First-principles data

Compound	Symmetry	System	Theory	Calculated direct gap Eg,dir [eV]	observed
2H-SiC	P63mc	(0001) plane strained biaxially by +3%, remaining dimensions unchanged	GW (G0W0 from PBE)	4.548	unstrained SiC (cubic, F-43m): smallest direct gap 6.0 eV (300 K)
cubic perovskite BaTiO3	-	-	HSE06	3.341	band gap 3.41 eV (thermal gap from high-temperature equilibrium conductivity (above 600 C), conductivity minimum vs PO2)
AgCuO	Cmcm	biaxially strained by -1.5% in the (100) plane	PBE+D3(BJ)	0.963	-
GeSiO4	I-4	uniaxial [001] strain of -1%	HSE06@PBE	6.790	-
Ag3Cu5O4	C2	-	PBEsol	0.335	-
cubic SrZrO3	Pm-3m	-	revTPSS	3.728	-
ZnSnO2	I4mm	-	HSE06@PBE	2.050	-
Sr3AsSb	Pm-3m	lattice fixed to that of Ca3AsSb	PBEsol	0.240	-